Within HSE06, F on O's site next to Y on Zr's site in HfZrO4 (Pc) (polar orthorhombic phase, Hf and Zr in alternate (001) planes, charge +1, spin 1/2, on the O site with 1 Hf and 2 Zr at a mean 2.11 Å, about C1 symmetry, nucleus: Zr with 7 O at 1.99 to 2.27 Å, 3.11 Å from the atom with the most spin) (remark: a lower, rearranged state exists; the isotropic part lacks core polarization) is found to have an axial ⁹¹Zr hyperfine coupling b (A∥ = a + 2b) of -0.28 MHz.